Compound & Symmetry & Case & Functional & Result \\
\hline
Cu3Au-type Ir$_{3}$Ta & - & $\mathrm{Mn_{Ta}}$, 1 in 8 & DFT-r2SCAN & density of states within about 0.4 eV of the Fermi energy 0.463 states/eV per atom; spin polarization ratio near the Fermi energy 14.72 %; total spin magnetic moment of the cell 3.881 μ_B; maximum local spin moment 3.964 μ_B \\
Sr2CaIr & Pnma & - & optB88-vdW & density of states within about 0.4 eV of the Fermi energy 0.531 states/eV per atom \\
N$_{2}$NbZr & #186 & $\mathrm{Hf_{Zr}}$, 25% Hf & DFT-HSE06 & density of states within about 0.4 eV of the Fermi energy 0.309 states/eV per atom \\
C$_{3}$HfNb$_{4}$ & #194 & - & DFT-HSE06 & density of states within about 0.4 eV of the Fermi energy 0.394 states/eV per atom \\
YZn$_{9}$Zr$_{2}$ & #12 & $\mathrm{Sc_{Zr}}$, 1 in 6 & DFT-PBEsol & density of states within about 0.4 eV of the Fermi energy 0.664 states/eV per atom \\
C$_{2}$N$_{3}$Nb$_{3}$Ta$_{2}$ & #156 & $\mathrm{P_{C}}$ (next to 6 Ta), 1 in 8 & DFT-r2SCAN & density of states within about 0.4 eV of the Fermi energy 0.426 states/eV per atom \\
Cu$_{4}$FePt$_{3}$ & #2 & - & DFT-HSE06 & density of states within about 0.4 eV of the Fermi energy 0.273 states/eV per atom; spin polarization ratio near the Fermi energy -12.34 %; maximum local spin moment 3.377 μ_B \\
MoNi2Si3 & R3m & - & DFT-PBEsol & density of states within about 0.4 eV of the Fermi energy 0.474 states/eV per atom \\
Ge$_{2}$MgRu$_{2}$ & #127 & $\mathrm{Fe_{Ru}}$, 1 in 12 & DFT-r2SCAN & density of states within about 0.4 eV of the Fermi energy 0.375 states/eV per atom \\
Ba4ZnIn2 & I4/mmm & - & DFT-HSE06 & density of states within about 0.4 eV of the Fermi energy 0.797 states/eV per atom \\
Ir$_{4}$Sb$_{3}$SnSr$_{2}$ & #115 & neutral $\mathrm{Sb_{Ir}}$ (site 3 of 3), 30-atom cell & HSE12s & density of states within about 0.4 eV of the Fermi energy 0.416 states/eV per atom \\
ordered W$_{0.5}$Mo$_{1.5}$N & #115 & - & rev-vdW-DF2 & density of states within about 0.4 eV of the Fermi energy 0.608 states/eV per atom \\
AlB2-type magnesium diboride & #191 & $\mathrm{Be_{Mg}}$, 1 in 24 & DFT-PBEsol & density of states within about 0.4 eV of the Fermi energy 0.216 states/eV per atom \\
YZnZr$_{2}$ & #99 & neutral $\mathrm{V_{Zn}}$, 32-atom cell & DFT-HSE06 & density of states within about 0.4 eV of the Fermi energy 0.814 states/eV per atom \\
Ir3Si & I4/mcm & Mo substituting for Ir (12-fold site), 1 in 24 & SCAN+rVV10 & density of states within about 0.4 eV of the Fermi energy 0.514 states/eV per atom \\
Ba3Ge2Si2 & Immm & neutral Si vacancy, 35-atom cell & DFT-PBEsol & density of states within about 0.4 eV of the Fermi energy 0.502 states/eV per atom \\
Rh$_{2}$SnY$_{5}$ & #69 & neutral $\mathrm{V_{Y}}$ (site 2 of 3), 32-atom cell & DFT-HSE06 & density of states within about 0.4 eV of the Fermi energy 0.708 states/eV per atom \\
AsCu$_{2}$NiS$_{4}$ & #121 & $\mathrm{Ag_{Cu}}$, 1 in 8 & DFT-r2SCAN & density of states within about 0.4 eV of the Fermi energy 0.548 states/eV per atom \\
In$_{2}$LaMgZn & #119 & neutral $\mathrm{V_{Zn}}$, 25-atom cell & DFT (LDA) & density of states within about 0.4 eV of the Fermi energy 0.444 states/eV per atom \\
Ca$_{3}$LaMg$_{8}$ & #160 & $\mathrm{Cu_{Mg}}$ (site 1 of 4), 1 in 32 & DFT (LDA) & density of states within about 0.4 eV of the Fermi energy 0.706 states/eV per atom \\
C$_{2}$Hf$_{2}$NTa & #156 & - & rMS-RPBEl & density of states within about 0.4 eV of the Fermi energy 0.264 states/eV per atom \\
GaMg$_{14}$Zn & #187 & - & DFT-PBEsol & density of states within about 0.4 eV of the Fermi energy 0.373 states/eV per atom \\
MgInVO4 & Imma & Pb substituting for In, 1 in 4 & DFT-r2SCAN & density of states within about 0.4 eV of the Fermi energy 0.194 states/eV per atom; spin polarization ratio near the Fermi energy 99.95 %; total spin magnetic moment of the cell 6.998 μ_B; maximum local spin moment 1.674 μ_B \\
B$_{6}$HfZr$_{2}$ & #191 & $\mathrm{Ta_{Zr}}$, 1 in 12 & r2SCAN+D3(BJ)-ATM & density of states within about 0.4 eV of the Fermi energy 0.113 states/eV per atom \\
BPt$_{3}$ & #17 & $\mathrm{Al_{B}}$, 1 in 8 & HISS & density of states within about 0.4 eV of the Fermi energy 0.340 states/eV per atom \\
Al$_{2}$Pd$_{3}$Y & #194 & - & HSE12 & density of states within about 0.4 eV of the Fermi energy 0.317 states/eV per atom \\
Fe$_{4}$Ni$_{3}$Pd$_{2}$Pt & #99 & - & BEEF-vdW & density of states within about 0.4 eV of the Fermi energy 0.900 states/eV per atom; spin polarization ratio near the Fermi energy -49.48 %; maximum local spin moment 2.803 μ_B \\
Cs5Hg19 & I4/m & Al substituting for Hg (4-fold site), 1 in 19 & r2SCAN+SOC & density of states within about 0.4 eV of the Fermi energy 0.444 states/eV per atom \\
CrSnO4 & I-4m2 & neutral Cr interstitial, 30-atom cell & DFT-PBEsol & density of states within about 0.4 eV of the Fermi energy 0.228 states/eV per atom; spin polarization ratio near the Fermi energy 96.99 %; total spin magnetic moment of the cell 16 μ_B \\
Mo$_{3}$N$_{6}$TiZr$_{2}$ & #149 & - & r2SCAN+D3(BJ) & density of states within about 0.4 eV of the Fermi energy 0.331 states/eV per atom \\
HfN$_{6}$Nb$_{2}$Ta$_{3}$ & #156 & neutral $\mathrm{V_{Hf}}$, 48-atom cell & HISS & density of states within about 0.4 eV of the Fermi energy 0.166 states/eV per atom \\
ordered CaCd$_{0.25}$Hg$_{0.75}$Ge & #121 & - & SG4 & density of states within about 0.4 eV of the Fermi energy 0.307 states/eV per atom; enthalpy of mixing ΔH$_{mix}$ from the P4/nmm end members CaHgGe and CaCdGe -2.425 meV per atom \\